Simulation summary

r2SCAN+SOC run on rhombohedral Si5CGe4 [R3m], biaxial ε_∥ = +3%, (0001) plane finished: density of states within about 0.2 eV of the Fermi level = 0.061 states/eV per atom
DFT (PBEsol) run on CsCl-type LiHg [Pm-3m], -0.75% uniaxial strain along [110] finished: density of states within about 0.2 eV of the Fermi level = 0.297 states/eV per atom, mean Fermi velocity = 12.18 10⁵ m/s, energy relative to the unstrained cell = 0.125 meV/atom, uniaxial stress, positive in tension = -0.192 GPa
optB88-vdW run on trigonal VAsBr [P3m1], +2% uniaxial strain parallel to [1-100] finished: density of states within about 0.2 eV of the Fermi level = 0.696 states/eV per atom, mean Fermi velocity = 1.754 10⁵ m/s, spin polarisation near the Fermi level = 49.17 %, largest spin moment on one atom = 0.879 μB
DFT (PBE) run on monoclinic Nb2TiRe intermetallic [P2/m], biaxial ε_∥ = +2.4%, (001) plane finished: density of states within about 0.2 eV of the Fermi level = 0.998 states/eV per atom, energy relative to the unstrained cell = 16.43 meV/atom, mean in-plane stress, positive in tension = 6.526 GPa
PW91 run on TiVSe2Te2, ultrathin sheet finished: density of states within about 0.2 eV of the Fermi level = 0.524 states/eV per atom, spin polarisation near the Fermi level = 41.09 %, largest spin moment on one atom = 1.159 μB
DFT (PBEsol) run on CdMg4SeTe4 [R-3m] (remark: doubtful) finished: density of states within about 0.2 eV of the Fermi level = 0.095 states/eV per atom
r2SCAN meta-GGA run on tetragonal MnCoPt3Ni3 intermetallic [P-4m2] finished: density of states within about 0.2 eV of the Fermi level = 0.609 states/eV per atom, spin polarisation near the Fermi level = -53.40 %, largest spin moment on one atom = 3.962 μB
DFT (PBE) run on Mn2PAs [Pmc21], +0.75% biaxial strain in the (001) plane finished: density of states within about 0.2 eV of the Fermi level = 0.508 states/eV per atom, spin polarisation near the Fermi level = -51.29 %, largest spin moment on one atom = 1.732 μB, energy relative to the unstrained cell = 1.094 meV/atom, mean in-plane stress, positive in tension = 2.014 GPa
DFT (PBEsol) run on monoclinic Co3Cu2 intermetallic [C2/m], biaxial ε_∥ = +1.6%, (100) plane finished: density of states within about 0.2 eV of the Fermi level = 1.030 states/eV per atom, spin polarisation near the Fermi level = -68.45 %, largest spin moment on one atom = 1.633 μB, energy relative to the unstrained cell = 3.236 meV/atom, mean in-plane stress, positive in tension = 3.321 GPa
LAK run on orthorhombic tungsten tantalum silicide W2TaSi6 [Fmmm] finished: density of states within about 0.2 eV of the Fermi level = 0.243 states/eV per atom
DFT (PBE) run on tetragonal bismuth iron aluminum oxide Bi2FeAlO6 [P4/mmm] finished: density of states within about 0.2 eV of the Fermi level = 0.324 states/eV per atom, spin polarisation near the Fermi level = -57.70 %
DFT (PBE) run on WTiSe2Te2 [P3m1] finished: density of states within about 0.2 eV of the Fermi level = 0.391 states/eV per atom
DFT (PBE) run on rhombohedral PtPd intermetallic [R-3m], in the CoPd lattice finished: density of states within about 0.2 eV of the Fermi level = 1.586 states/eV per atom, mean Fermi velocity = 3.881 10⁵ m/s, Drude plasma energy (mean over directions) = 8.572 eV, Drude plasma energy (in the basal plane) = 8.580 eV, Drude plasma energy (along c) = 8.557 eV, resistivity times mean free path, ρλ (mean over directions) = 3.856 10⁻¹⁶ Ω m²
DFT (PBEsol) run on tetragonal Fe2CoNi2 intermetallic [I4mm] finished: density of states within about 0.2 eV of the Fermi level = 1.040 states/eV per atom, spin polarisation near the Fermi level = -68.81 %, largest spin moment on one atom = 2.707 μB
PBE+D2 run on tetragonal calcium iron phosphide CaFe2P2 [I4/mmm] finished: density of states within about 0.2 eV of the Fermi level = 0.407 states/eV per atom
LDA (VWN) run on Cr3Si-type Mo3Al, biaxial ε_∥ = -2.4%, (001) plane finished: density of states within about 0.2 eV of the Fermi level = 0.399 states/eV per atom